DFT results

Crystal, Space group, Method, Remark, Energy of mixing from LaLu2Ga2 and LaZr2Ga2 in the I4/mmm structure [meV/atom]
La₂Lu₃ZrGa₄, C222, DFT (LDA), doubtful: it includes the strain energy of another functional's geometry, 16.21
LaLuZrGa₂, F222, vdW-DF-C09, doubtful: it includes the strain energy of another functional's geometry, 36.73